Calculated properties

Crystal  System  Method  Remark  Result
bare (0001) surface of α-Al2O3  Cl atom (bonded to Al of the surface) of the adsorbed product of the step SiMe3Cl → SiMe3* + Cl*, coverage 0.73 per nm²  HSE06 ΔSCF on r2SCAN+rVV10 geometries  not checked against measurements; the product may have lower forms  ΔEB(Cl 2p3/2) vs. Si-bound Cl in SiMe3Cl(g) -2.31 eV
amorphous SiO2 with 4.1 OH per nm²  Cl atom (in a molecule with no bond to the surface; bonded to Si; one of 6 alike) of intact adsorbed Si2Cl6, coverage 0.69 per nm²  HSE06 ΔSCF on r2SCAN+rVV10 geometries  not checked against measurements; one small patch, and a learned potential made the glass; the surface is metastable, as it has a lower form  EB(Cl 2p3/2) − EB(Cl 2p3/2, Cl bonded to Si in Si2Cl6 gas) -0.61 eV
clean Ru(0001)  Cl atom (bonded to 3 Ru of the surface) of reacted SiCl2 (split into ClSi (on Ru) and Cl (on Ru)), coverage 0.99 per nm²  PBEsol ΔSCF on r2SCAN+rVV10 geometries  not checked against measurements; other products may be lower  Cl 2p3/2 XPS chemical shift referenced to Cl bonded to Si in the free SiCl2 molecule after addition of the adsorbate-free surface's work function -2.05 eV
clean surface of InGaZnO4 in the amorphous phase  Cl atom (bonded to In, and to Zn of the surface) of intact adsorbed InCl3, coverage 0.86 per nm²  HSE06 ΔSCF on r2SCAN+rVV10 geometries  not checked against measurements; one small patch, and a learned potential made the glass  EB(Cl 2p3/2) − EB(Cl 2p3/2, Cl bonded to In in InCl3 gas) -1.14 eV